{"formula": "ordered GaSe0.75S0.25", "sg": "P63mc", "xc": "r2SCAN+rVV10 and r2SCAN", "remark": "signs depend on the cell's orientation", "piezoelectric stress coefficient (e15) [C/m²]": 0.00, "piezoelectric stress coefficient (e31) [C/m²]": -0.01, "piezoelectric stress coefficient (e33) [C/m²]": 0.01}
{"formula": "BiGeF5", "sg": "P1", "xc": "r²SCAN", "remark": "signs depend on the cell's orientation", "piezoelectric stress coefficient (e21) [C/m²]": 0.20, "piezoelectric stress coefficient (e22) [C/m²]": 0.09, "piezoelectric stress coefficient (e23) [C/m²]": 0.07, "piezoelectric stress coefficient (e24) [C/m²]": 0.07, "piezoelectric stress coefficient (e25) [C/m²]": -0.23, "piezoelectric stress coefficient (e26) [C/m²]": -0.97}
{"formula": "ZnIn2SeS3", "sg": "P1", "xc": "r2SCAN+rVV10 and r2SCAN", "remark": "signs depend on the cell's orientation", "piezoelectric stress coefficient (e21) [C/m²]": -0.02, "piezoelectric stress coefficient (e22) [C/m²]": -0.02, "piezoelectric stress coefficient (e23) [C/m²]": -0.02, "piezoelectric stress coefficient (e24) [C/m²]": 0.09, "piezoelectric stress coefficient (e25) [C/m²]": 0.23, "piezoelectric stress coefficient (e26) [C/m²]": -0.01}
{"formula": "Zn2GeSe4", "sg": "I-42m", "xc": "r²SCAN", "remark": "signs depend on the cell's orientation", "piezoelectric stress coefficient (e14) [C/m²]": -0.03, "piezoelectric stress coefficient (e36) [C/m²]": -0.10}
{"formula": "Au3SbS3", "sg": "R3c", "xc": "r²SCAN", "remark": "signs depend on the cell's orientation", "piezoelectric stress coefficient (e15) [C/m²]": -0.29, "piezoelectric stress coefficient (e22) [C/m²]": -0.05, "piezoelectric stress coefficient (e31) [C/m²]": -0.51, "piezoelectric stress coefficient (e33) [C/m²]": -0.79}
{"formula": "AgScP2O7", "sg": "C2", "xc": "r²SCAN", "remark": "signs depend on the cell's orientation", "piezoelectric stress coefficient (e14) [C/m²]": -0.19, "piezoelectric stress coefficient (e16) [C/m²]": 0.51, "piezoelectric stress coefficient (e21) [C/m²]": 0.15, "piezoelectric stress coefficient (e22) [C/m²]": -0.01, "piezoelectric stress coefficient (e23) [C/m²]": 0.07, "piezoelectric stress coefficient (e25) [C/m²]": 0.08}
{"formula": "RhPS", "sg": "P213", "xc": "r²SCAN", "remark": "signs depend on the cell's orientation", "piezoelectric stress coefficient (e14) [C/m²]": 0.13}
{"formula": "Ba3Co3(TeO6)(PO4)2", "sg": "P321", "xc": "r2SCAN+U and HSE06", "remark": "signs depend on the cell's orientation", "piezoelectric stress coefficient (e11) [C/m²]": -0.43, "piezoelectric stress coefficient (e14) [C/m²]": 0.08}